First-principles data

Cu$_{3}$Al(11$\bar{2}$0) (space group P3m1), 6.6 Å film by HSE06 (remark: doubtful: it includes the strain energy of another functional's geometry) => surface energy 1.3 J/m2
Ca2Pd6Si (space group R-3m), (0001) surface, 5.0 Å film by PBEsol => surface energy 1.3 J/m2
CaZnGe(10$\bar{1}$0) (space group P$\bar{6}$2m), 6.0 Å film by LDA (remark: doubtful: it includes the strain energy of another functional's geometry) => surface energy 1.3 J/m2
MgNbZn2 (space group P4/mmm), (110) surface, 6.2 Å film by mBEEF (remark: doubtful: it includes the strain energy of another functional's geometry) => surface energy 1.4 J/m2